DFT results

RPBE run on NbN [Fm-3m], under (001)[110] shear, all other stress components relaxed (remark: in r2SCAN the structure is unstable, or nearly so, even before it's strained) finished: true shear stress at a shear strain of 1.4% = 0.90 GPa, true shear stress at a shear strain of 3.5% = 2.41 GPa, true shear stress at a shear strain of 7% = 5.39 GPa, true shear stress at a shear strain of 10.5% = 7.83 GPa, true shear stress at a shear strain of 14% = 9.65 GPa, true shear stress at a shear strain of 15.8% = 9.95 GPa
scalar-relativistic r²SCAN run on free pair of neutral molybdenum and tantalum atoms, lowest-energy electronic state found finished: ΔE from the lowest to the next-lowest electronic configuration found at R = 0.35 Å = 0.23 eV, ΔE from the lowest to the next-lowest electronic configuration found at R = 0.4 Å = 0.96 eV, ΔE from the lowest to the next-lowest electronic configuration found at R = 0.45 Å = 0.20 eV, ΔE from the lowest to the next-lowest electronic configuration found at R = 0.5 Å = 0.01 eV, ΔE from the lowest to the next-lowest electronic configuration found at R = 0.6 Å = 0.11 eV, ΔE from the lowest to the next-lowest electronic configuration found at R = 0.7 Å = 0.31 eV
r²SCAN ΔSCF on r²SCAN+rVV10 geometries run on amorphous Al2O3 surface with F at an areal density of 7.2 atoms/nm², surface Al atom (bonded to F and 3 O; 1.6 Å below the adsorbate-free surface's top heavy atom) beside intact adsorbed AlMe3, 0.90 nm⁻² coverage (remark: its lab check passed, but had no case like this; one small patch, and a learned potential made the glass; the surface is metastable, as it has a lower form; partly dissociated, with a bond stretched by over 18%; its calibration, in a metal, may not carry over; at best metastable, as a reacted form is lower; a bond of the surface opens) finished: Al 2p3/2 binding energy (referenced to the vacuum level of the adsorbate-free surface, calibrated to one measured line) = 81.12 eV
r²SCAN ΔSCF run on InGaZnO4 with an amorphous structure, Ga atom (with a share of the trapped electrons; neighbours O at 1.81, 1.83 and 1.96 Å; nearest metal Ga at 2.60 Å; 1.56 Å from the defect) at an O vacancy (charge 0; the missing O was bonded to 2 Ga and 1 Zn; nearest metals Ga at 1.6 Å, Ga at 1.6 Å, Zn at 2.0 Å, Zn at 3.8 Å and In at 3.8 Å) (remark: not checked against measurements; a learned potential made the glass) finished: Ga 2p core-level binding energy shift relative to the Ga average in the defect-free film = -0.05 eV